We ran r2SCAN+U on monoclinic NaCrF$_{4}$ [#14] and found that its bulk modulus is 50 GPa. We ran r2SCAN meta-GGA on Ruddlesden–Popper Sr$_{3}$Sn$_{2}$O$_{7}$ [#36] and found that its bulk modulus is 137 GPa. We ran r2SCAN+rVV10 on Ca3SnSe4 [P4/mmm] and found that its bulk modulus is 54 GPa. When orthorhombic Hf$_{2}$ZrSnN [#63] is calculated with r2SCAN meta-GGA, the bulk modulus is 154 GPa. We ran r2SCAN meta-GGA on orthorhombic Sc$_{2}$Mn$_{3}$Fe [#63] and found that its bulk modulus is 76 GPa. When PrPd2Ga [Pnma] is calculated with r2SCAN meta-GGA, the bulk modulus is 107 GPa. We ran r2SCAN meta-GGA on rhombohedral Y$_{5}$Ti$_{3}$N$_{8}$ [#166] and found that its bulk modulus is 204 GPa. Experiment gives MnFe2O4 (spinel, Fd-3m) a bulk modulus of 185 GPa. When orthorhombic MnFe$_{2}$O$_{4}$ (manganese ferrite) [#74] is calculated with r2SCAN+U, the bulk modulus is 182 GPa. When rhombohedral CuGaO$_{3}$ [#148] is calculated with r2SCAN+U, the bulk modulus is 213 GPa. We ran r2SCAN meta-GGA on trigonal GaTiO$_{3}$ [#162] and found that its bulk modulus is 130 GPa. We ran r2SCAN+rVV10 on La2ScSi2 [P4/mbm] and found that its bulk modulus is 72 GPa. We ran r2SCAN meta-GGA on Na3CoO3 [P-1] and found that its bulk modulus is 56 GPa.